Within optB88-vdW//rev-vdW-DF2, the reaction HF* → F* + H* on Al-terminated θ-CuAl2(001) precovered with 10.9 F per nm² (supercell area of 1.46 nm²) (remark: the same calculation in rev-vdW-DF2 missed its lab check on clean surfaces' barriers; the surface itself rearranges; the layer has a lower arrangement that the search missed; the barrier may be too high, as the path starts above the reactants' lowest state; counts from the reactant's rearranged layer; the top may be too high, as its layer is in a higher form than the reactant's; the search may have missed a lower arrangement of the layer; may include a further rebuilding of the surface; the saddle is mainly another motion than the bond's breaking) is found to have a reverse activation barrier from the separately adsorbed products of 2.79 eV. the reaction Rh(CO)* → Rh* + CO* on Rh(111) precovered with 9.9 AlCl per nm² (1.01 nm² cell) was studied in rev-vdW-DF2 (remark: this method missed its lab check on clean surfaces' barriers; the layer rearranges into a higher form than its reference, and a lower one may exist; an adsorbed state may be short-lived), where its reverse activation barrier from the separately adsorbed products equals 0.75 eV. the surface reaction TiCl3_ad → TiCl2_ad + Cl_ad on Si-precovered, Si-terminated C54-TiSi2(111) (13.2 Si_ad nm⁻²) (supercell area of 1.36 nm²) was studied in rev-vdW-DF2 (remark: this method missed its lab check on clean surfaces' barriers; the surface itself rearranges; an adsorbed state may be short-lived; the search may have missed a lower arrangement of the layer), where its reverse activation barrier from the separately adsorbed products equals 0.82 eV. the decomposition of surface-bound MoOBr3 to surface-bound MoOBr2 and Br on Mo(110) with 8.9 coadsorbed C atoms per nm² (supercell area of 1.12 nm²) was studied in r2SCAN+rVV10//rev-vdW-DF2 (remark: the same calculation in rev-vdW-DF2 missed its lab check on clean surfaces' barriers; the surface itself rearranges; the layer rearranges into a higher form than its reference, and a lower one may exist; an adsorbed state may be short-lived; the layer rearranges into a lower form than its reference; the layer has a lower arrangement that the search missed; may include a further rebuilding of the surface), where its reverse activation barrier from the separately adsorbed products equals 1.15 eV. Within r2SCAN+rVV10//rev-vdW-DF2, the reaction O2* → 2 O* on Ru(0001) precovered with 1.3 chd per nm² (1.59 nm² cell, chd: 1,3-cyclohexadiene) (remark: the same calculation in rev-vdW-DF2 missed its lab check on clean surfaces' barriers; the search may have missed a lower arrangement of the layer; the saddle is mainly another motion than the bond's breaking) is found to have a reverse activation barrier from the separately adsorbed products of 4.06 eV.